Simulation summary

At the r2SCAN meta-GGA level, the (11-26) face of Ni6ZnGa8 intermetallic (space group R-3) (spin polarization neglected) shows a work function φ of 4.8 eV. At the r2SCAN meta-GGA level, the (010) face of La2Ni2Ag intermetallic (space group Cmmm) (spin polarization neglected) shows a work function φ of 3.5 eV. At the r2SCAN meta-GGA level, the (111) face of yttrium gold sulfide Y2AuS (space group Cmcm) shows a work function φ of 3.1 eV. At the r2SCAN meta-GGA level, the (121) face of Nb6Mo5Os intermetallic (space group Immm) shows a work function φ of 4.1 eV. At the r2SCAN meta-GGA level, the (112) face of erbium platinum silicide ErPt2Si2 (space group P4/nmm) shows a work function φ of 4.3 eV. At the DFT (PBEsol) level, the (10-11) surface of D019 ZrNi3 (space group P63/mmc) (no spin) shows a work function φ of 4.5 eV. At the r2SCAN meta-GGA level, the (001) face of Ca3Ni2Ga9 intermetallic (space group Immm) (spin polarization neglected) shows a work function φ of 3.4 eV. According to r2SCAN meta-GGA, the (100) surface of ScRhAl (space group Pnma) has a work function φ of 3.1 eV. At the DFT-LDA level, the (0001) face of titanium tin carbide Ti3SnC2 (space group P6_3/mmc) shows a work function φ of 5.0 eV. According to r2SCAN meta-GGA, the (213) surface of PdCd3 (space group I4/mmm) has a work function φ of 4.2 eV. According to r2SCAN meta-GGA, the (131) face of Fe5Ga intermetallic (space group Cmmm) has a work function φ of 4.7 eV. According to r2SCAN meta-GGA, the (010) face of yttrium tungsten nitride YWN2 (space group P-1) has a work function φ of 3.3 eV. According to r2SCAN meta-GGA, the (110) face of Li8Hg intermetallic (space group I4/mmm) has a work function φ of 3.1 eV. At the r2SCAN meta-GGA level, the (001) face of WNi intermetallic (space group P2_1/m) (spin polarization neglected) shows a work function φ of 5.1 eV. According to r2SCAN meta-GGA, the (312) surface of TiRh4 (space group I4/m) has a work function φ of 4.2 eV. At the r2SCAN meta-GGA level, the (100) face of yttrium scandium oxide YSc4O (space group Cmcm) shows a work function φ of 3.2 eV. According to r2SCAN meta-GGA, the (001) face of SrMgNi2 intermetallic (space group Pmma) (spin polarization neglected) has a work function φ of 3.2 eV. According to r2SCAN meta-GGA, the (10-14) face of lithium tin telluride LiSnTe2 (space group R-3m) has a work function φ of 4.8 eV. At the r2SCAN meta-GGA level, the (105) surface of Ba2MnZn2As2O2 (space group I4/mmm) shows a work function φ of 2.7 eV. At the r2SCAN meta-GGA level, the (001) face of palladium gallium germanide Pd4GaGe (space group Pnma) shows a work function φ of 4.6 eV. According to r2SCAN meta-GGA, the (001) face of manganese nickel phosphide MnNi5P (space group P4/mmm) has a work function φ of 5.3 eV. At the DFT (PBEsol) level, the (001) face of tantalum vanadium boride Ta2VB4 (space group Immm) shows a work function φ of 4.4 eV. At the r2SCAN meta-GGA level, the (10-1) face of HfNb6Mo2 intermetallic (space group C2/m) shows a work function φ of 4.2 eV. According to r2SCAN meta-GGA, the (115) face of copper gold germanide Cu15Au4Ge (space group P4/mmm) has a work function φ of 4.9 eV. At the r2SCAN meta-GGA level, the Hf3BN2(103) surface (space group Immm) shows a work function φ of 3.2 eV. According to r2SCAN meta-GGA, the (107) face of Fe3Pt2 intermetallic (space group I4/mmm) has a work function φ of 4.6 eV. According to r2SCAN meta-GGA, the (10-14) face of Mo6Fe7 intermetallic (space group R-3m) has a work function φ of 4.2 eV. At the r2SCAN meta-GGA level, the (100) face of BaPdAl intermetallic (space group Pbcm) shows a work function φ of 2.1 eV. According to r2SCAN meta-GGA, the (001) surface of MnGa2 (space group P-1) has a work function φ of 4.2 eV. According to r2SCAN+rVV10, the (001) surface of La2BiN (space group P4/nmm) has a work function φ of 3.6 eV. According to r2SCAN meta-GGA, the (213) surface of CoIr3 (space group I4/mmm) has a work function φ of 5.0 eV. According to r2SCAN meta-GGA, the (10-13) face of TiNbGa intermetallic (space group P6_3/mmc) has a work function φ of 4.0 eV.